Calculated properties

- reduced-density amorphous InGaZnO4 (ρ = 5.24 g cm⁻³), Ga atom (bonded to 4 O; 3.83 Å from the defect) at an O vacancy holding one H (charge -1; as H on metal; the missing O was bonded to 1 In, 1 Ga and 1 Zn; nearest metals Ga at 1.8 Å, Zn at 2.1 Å, In at 2.3 Å, Zn at 2.9 Å and Zn at 3.2 Å): DFT (r2SCAN) (remark: not checked against measurements; a learned potential made the glass; it may ionize in a larger cell; metals trap two of the electrons, and in HSE06 such forms are almost never as stable as charge +1; without the cell's charged background, about 0.2 eV higher per unit of positive charge; with the core hole its sign may differ) Ga 1s BE shift (initial state only) vs. mean Ga BE of the defect-free film -0.06 eV, initial-state ΔBE(Ga 1s) vs. the same atom without the defect 0.10 eV
- free pair of neutral lithium and bromine atoms, lowest electronic state found, relative to the separated-atom limit: scalar-relativistic r²SCAN (remark: not checked against measurements) interaction potential at an internuclear distance of 1.4 Å 2.609 eV, interaction potential at an internuclear distance of 1.5 Å 0.115 eV, interaction potential at an internuclear distance of 1.6 Å -1.604 eV, interaction potential at an internuclear distance of 1.8 Å -3.513 eV
- α-cristobalite SiO2(101) surface with 4.9 F atoms per nm², recoil ejection of O from the surface, O atom 1.42 Å below the topmost atom, with 2 O-Si bonds to the surface, 11.92 eV recoil along the outward surface normal, 1.63 nm² cell, 0 K, single trajectory: r²SCAN molecular dynamics ΔE_pot at 4.61 fs 1.92 eV, ΔE_pot at 10.01 fs 5.60 eV, ΔE_pot at 17.61 fs 8.39 eV, ΔE_pot at 26.79 fs 9.32 eV, ΔE_pot at 41.49 fs 10.19 eV, ΔE_pot at 62.49 fs 10.59 eV
- reaction Ru(dmpd)2* + O* → Ru(CH3C(CH)CHC(CH2)CH3)(dmpd)* + OH* on Ru(0001), dmpd: 2,4-dimethylpentadienyl: r²SCAN+rVV10//rev-vdW-DF2 (remark: the same calculation in rev-vdW-DF2 missed its lab check; a lower path, on which other bonds change too, may exist) activation barrier with respect to the separately adsorbed reactants 1.22 eV
- gaseous tris(trimethylsilyl)antimony (Sb(SiMe3)3), Sb atom (bonded to 3 Si), molecule in isolation: RPBE ΔSCF on r²SCAN+rVV10 geometries (remark: its lab check passed, but lacked some of these elements) XPS chemical shift of Sb 3d5/2 vs. Sb bonded to 3 H in SbH3(g) -2.56 eV
- aqueous cleavage of the Si-H bond of Si(SiH3)(NH2)(OH)-H (a cluster model of silicon with nitrogen) by HF2⁻, associative attack at 1 molar etchant, with 3 more water molecules included explicitly: ωB97M-V/C-PCM//B3LYP-D4 (remark: this method missed its lab check) ΔG_RC relative to isolated reactants (T = 25 °C) 37.2 kJ/mol, ΔG‡(TS1) vs. separated reactants (Si–F formation, 25 °C) 49.5 kJ/mol, G_rel of the 1st intermediate (adduct, T = 25 °C, referenced to separated reactants) -17.4 kJ/mol, relative Gibbs energy of TS2 (Si-O formation and H transfer, 25 °C, separated reactants = 0) 46.7 kJ/mol, relative free energy at 25 °C of the adduct formed as the second intermediate, with the sum of the isolated reactants set to zero 12.9 kJ/mol, Gibbs energy of the third transition state relative to the separated reactants (Si-H breaks and H transfer, 25 °C) 47.5 kJ/mol
- pseudomorphic V on bare MgO(100), 1 monolayer: r²SCAN+rVV10 WF 3.38 eV, minimum interatomic distance between the first monolayer and substrate O 2.13 angstrom, abs(μ_spin) per atom (Hirshfeld, top layer) 2.86 μ_B, top-layer ε_d relative to E_F 0.74 eV
- wurtzite zinc monoxide, Co_Zn defect, global-minimum configuration found for each charge state: hybrid DFT (HSE06) (remark: not checked against measurements) variation in defect formation energy with Fermi level at the top of the valence band, charge state +1, isotropic volume change of -1.5% 12 meV, variation in defect formation energy with Fermi level at the top of the valence band, charge state +1, isotropic volume change of +1.5% -12 meV, change in defect formation energy at -2% biaxial strain in the (001) plane for charge state +1, with the Fermi level at the VBM 47 meV, change in defect formation energy at +2% biaxial strain in the (001) plane for charge state +1, with the Fermi level at the VBM -55 meV, formation enthalpy change of the defect in charge state +1 with uniaxial loading along [100] to -1% strain, preferred orientation, Fermi energy at the valence-band edge 18 meV, formation enthalpy change of the defect in charge state +1 with uniaxial loading along [100] to +1% strain, preferred orientation, Fermi energy at the valence-band edge 6 meV
- H-saturated Si(100)-2×1 (two H per dimer, one on each Si), band of the antisymmetric C-H stretch of CH3 bonded to C (6 modes per cell) at the reacting site after the step Si-H* + Hf(NEtMe)4 → Si-Hf(NEtMe)3* + HNEtMe, A_cell = 1.2 nm²: rev-vdW-DF2 (remark: the product may have lower forms) mean length of the bonds involved in the stretch 1.102 angstrom
- hydrolytic cleavage of the indium–nitrogen bond of the InN model compound InCl2(H2O)-NH2 by H2O in an aqueous medium, model with 3 extra explicit waters, bond hydrolysis in pure water: ωB97M-V/C-PCM//B3LYP-D4 (remark: this method missed its lab check; includes the metal's uptake of water; the metal may hold too few waters) ΔG_RC relative to isolated reactants (T = 25 °C) -25.4 kJ/mol, Gibbs energy of activation Δ‡G from separated reactants (indium–nitrogen bond cleavage, T = 25 °C) 31.1 kJ/mol, ΔG_PC relative to isolated reactants (T = 25 °C) -1.9 kJ/mol
- hydroxylated monoclinic HfO2(-111), with 2.3 terminal OH and 2.3 bridging OH per nm², after replacing 0.8 OH per nm² by F, 1.31 nm² cell: r²SCAN+rVV10 (remark: from a provisional projection) avg. ICOHP (Hf–O back bonds, intact), before modification, surface Hf binding 1 added F -4.87 eV, average Hf-O back-bond ICOHP after surface modification (unbroken bonds, surface Hf with 1 added F) -4.05 eV
- non-crystalline Al2O3 with 7.2 surface OH groups per square nanometer, reaction O-H* + MoO2Cl2 → O-MoO2Cl* + HCl at a full inhibitor layer of phenol (bound by phenol + OH* → C6H5O* + H2O; 3.6 per nm²), less one molecule per cell,, 1.11 nm² slab cell, gas phase at 10 Pa: transition-state theory on rev-vdW-DF2//r²SCAN+rVV10 (remark: not checked against measurements; one patch of a glass that a learned potential made; the slab has a lower form; with estimated vibrations) lg(r_net / s⁻¹) per site, competing pathways excluded, T = 250 °C -0.7, lg(r_net / s⁻¹) per site, competing pathways excluded, T = 400 °C -0.8, lg(r_net / s⁻¹) per site, competing pathways excluded, T = 550 °C -0.8
- 4H-carborundum in P63mc, H_i–C_i pair, global-minimum configuration found for each charge state: hybrid DFT (HSE06) (remark: not checked against measurements) lowest eigenvalue of the elastic dipole tensor in charge state 0 (positive for lattice expansion) 12.7 eV, intermediate eigenvalue of the elastic dipole tensor in charge state 0 (positive for lattice expansion) 14.5 eV, maximum eigenvalue of the elastic dipole tensor P_ij for q = 0 (positive = expansive) 34.8 eV
- conversion of an adsorbed C6 ring into an adsorbed C6 chain on Rh(111), chain-C6: a chain of bare carbon atoms, ring-C6: a ring of bare carbon atoms: optB88-vdW//rev-vdW-DF2 (remark: the same calculation in rev-vdW-DF2 missed its lab check) barrier height from the adsorbed reactant to the transition state 1.15 eV
- Ni2Ga3 in P-3m1, r2SCAN-optimized geometry: r²SCAN + SOC + Boltzmann transport with a constant mean free path (remark: the same calculation in r2SCAN missed its lab check) apparent carrier density 1/(e·abs(⟨R_H⟩)) at 295 K 2.86 ×10²² cm⁻³, 295 K Hall mobility per nm of MFP 1.64 cm²/Vs
- CCC* → C2* + C* on Ir(111): RPBE//rev-vdW-DF2 (remark: not checked against measurements) ΔE_rxn (species adsorbed separately) -0.40 eV
- the reaction SiI2CH2CHCH2* → CH2CHCH2* + SiI2* on Co/Si-terminated CoSi(100): optB88-vdW//rev-vdW-DF2 (remark: not checked against measurements; a pose with a barely broken bond is lower) ΔE_rxn (species adsorbed separately) -0.22 eV
- B≡Si3 in place of •C≡Si3 near the {0001} 4H-SiC–SiO2 interface, depth 0.9 Å in the 4H-SiC, SiO2 on C-face (000-1), interface 2: HISS (remark: one site in one model; not checked against measurements) passivation reaction energy (negative if exothermic) exchanging atoms with α-rhombohedral B and graphite (Fermi level at mid-gap of 4H-SiC) 0.92 eV
- Cl at the Σ9 (221)[1-10] symmetric tilt grain boundary in fcc Cu, substitutional (Cu replaced), solute loading 1.3 atoms per nm²: r²SCAN + Landauer transport (remark: this method missed its lab check on pure metals' clean boundaries; may not be converged) RA_doped − RA_clean 0.194 fΩ m², specific resistance 0.442 fΩ m², mean electron reflection probability 33.5 %, specific Landauer conductance (per unit area) 0.7580 ×10¹⁵ S/m²
- hexagonal boron nitride, C_N defect, at the measured lattice, charge 0, spin 1/2, about D3h symmetry, nucleus: C with 3 B at 1.51 Å, part of the defect and with the most spin: hybrid DFT (HSE06) ¹³C isotropic hyperfine parameter a_iso 28.5 MHz, axial component b of the carbon-13 hyperfine tensor (A∥ = a + 2b) 54.7 MHz, net spin within the atom's Voronoi cell 0.614 electrons, integrated s spin density inside the atomic PAW sphere 0.014 electrons, p-projected spin magnetization within the atom's PAW sphere 0.303 electrons
- Cu_2 cluster on H-terminated Si0.5Ge0.5(100)-(2×1) (one H per dimer atom), best structure from the search, no reaction with the substrate: DFT (PBEsol) (remark: the same calculation in r2SCAN+rVV10 missed its lab check; an atom lies within the surface; includes the cost of raising sunken adatoms to the surface; rests on an intact structure that is metastable against reacting with the surface) island binding energy per atom with respect to well-separated adatoms (> 0 if bound) 0.28 eV, detachment energy of one atom to an isolated adatom 0.56 eV
- reaction Al(dmap)Cl* → Al(dmap)* + Cl* on Al-terminated θ-CuAl2(001), dmap: 1-dimethylamino-2-propoxide: harmonic transition-state theory on RPBE//rev-vdW-DF2 (remark: the surface itself rearranges; an earlier saddle may be higher) log10 of the forward rate constant in s⁻¹ at 200 °C 6.8, log10 of the forward rate constant in s⁻¹ at 300 °C 7.8, log10 of the forward rate constant in s⁻¹ at 400 °C 8.4, log10 of the backward rate constant in site⁻¹ s⁻¹ at 300 °C and unit coverages 10.1
- clean m-ZrO2(-111), Cl atom (bonded to 2 Zr of the surface) of reacted SiMe3Cl (split into C3H9Si (on O) and Cl (on Zr)), coverage = 0.75/nm2: r²SCAN+rVV10 (remark: other products may be lower) shortest adsorbate–surface Cl–Zr distance 2.58 angstrom, longest Cl–Zr bond length to the surface 3.12 angstrom, vertical distance above the highest heavy atom of the adsorbate-free surface 0.9 angstrom
- β-Si3N4(0001) surface with 6.0 NH2 and 6.0 NH groups per nm², W atom (in Cl4W; bonded to 4 Cl, and to N of the surface) of the adsorbed product of the step N-H* + WCl5 → N-WCl4* + HCl, coverage = 0.67/nm2: PBEsol ΔSCF on r²SCAN+rVV10 geometries (remark: not checked against measurements; the product may have lower forms; about the mean of a spin-split line; less sure for a transition metal in a compound) XPS chemical shift of W 4f7/2 vs. W bonded to 6 F in WF6(g) -8.16 eV